DFT results

reaction Ta(SH)(g) + e⁻ → Ta(g) + SH⁺(g) + 2e⁻ by ωB97M-V//ωB97X-D3(BJ) (remark: not checked against measurements; a ground state's spin is unsure; an atom's spin-orbit lowering may be too small) → 0 K thermochemical limit for the reaction 13.58 eV
process TiF(g) + e⁻ → Ti(g) + F⁺(g) + 2e⁻ by PBE0-D3(BJ)//ωB97X-D3(BJ) (remark: not checked against measurements; a ground state's spin is unsure) → 0 K thermochemical limit for the reaction 23.48 eV
dissociative electron ionisation of isolated RhH(OAc)2 (products: RhH(OAc), rearranged OAc⁺, 2 e⁻) by PBE0-D3(BJ)//ωB97X-D3(BJ) (remark: not checked against measurements) → 0 K thermochemical limit for the reaction 11.85 eV
gas-phase dissociative ionization e⁻ + GaH2Me → GaHMe⁺ + H + 2 e⁻ by PBE0-D3(BJ)//ωB97X-D3(BJ) (remark: not checked against measurements) → 0 K thermochemical limit for the reaction 9.71 eV
process VS(g) + e⁻ → V(g) + S⁺(g) + 2e⁻ by B2GP-PLYP-D3(BJ)//ωB97X-D3(BJ) (remark: not checked against measurements; a ground state's spin is unsure) → 0 K thermochemical limit for the reaction 14.39 eV
gas-phase reaction e + WF3(OH) → OH⁺ + WF3 + 2e by PBE0-D3(BJ)//ωB97X-D3(BJ) (remark: not checked against measurements; a ground state's spin is unsure) → 0 K thermochemical limit for the reaction 17.32 eV
the gas-phase dissociative electron attachment e⁻ + SrI2 → SrI + I⁻ by ωB97M-V//ωB97X-D3(BJ) (remark: not checked against measurements) → 0 K thermochemical limit for the reaction 0.76 eV
gas-phase ion-pair formation e⁻ + AlCl(SMe) → Al(SMe)⁺ + Cl⁻ + e⁻ by ωB97M-V//ωB97X-D3(BJ) (remark: not checked against measurements) → 0 K thermochemical limit for the reaction 7.86 eV
dissociation of an isolated Sb(CF3)Cl2 molecule into Sb(CF3)Cl and Cl⁻ upon capture of a free electron by B2GP-PLYP-D3(BJ)//ωB97X-D3(BJ) (remark: not checked against measurements) → 0 K thermochemical limit for the reaction -0.21 eV
gas-phase dissociative ionization e⁻ + InPhCl2 → InPhCl⁺ + Cl + 2 e⁻ by ωB97M-V//ωB97X-D3(BJ) (remark: not checked against measurements) → 0 K thermochemical limit for the reaction 10.77 eV
the gas-phase dissociative ionization e⁻ + InH2F → InH2⁺ + F + 2 e⁻ by r2SCAN-D4//ωB97X-D3(BJ) (remark: not checked against measurements) → 0 K thermochemical limit for the reaction 11.85 eV
gas-phase dissociative electron attachment e⁻ + TiMeCl → TiCl + CH3⁻ by PBE0-D3(BJ)//ωB97X-D3(BJ) (remark: not checked against measurements) → 0 K thermochemical limit for the reaction 2.72 eV
the gas-phase dissociative electron attachment e⁻ + SiH3(NiPr2) → SiH2(NiPr2)⁻ + H by CCSD(T)//ωB97X-D3(BJ) (remark: not checked against measurements) → 0 K thermochemical limit for the reaction 2.65 eV
the gas-phase ion-pair formation e⁻ + TeH(OMe) → TeH⁻ + OCH3⁺ (rearranged) + e⁻ by CCSD(T)//ωB97X-D3(BJ) (remark: not checked against measurements) → 0 K thermochemical limit for the reaction 7.21 eV
gas-phase dissociative ionization e⁻ + i-C3F7CN → CF3CF(CF2)CN⁺ + F + 2 e⁻, parent molecule: heptafluoroisobutyronitrile by PBE0-D3(BJ)//ωB97X-D3(BJ) → 0 K thermochemical limit for the reaction 14.36 eV
gas-phase dissociative ionization e⁻ + Ir(EtCp)(C2H4)2 → Ir(EtCp)(C2H4)⁺ + C2H4 + 2 e⁻ by PBE0-D3(BJ)//ωB97X-D3(BJ) (remark: not checked against measurements) → 0 K thermochemical limit for the reaction 8.79 eV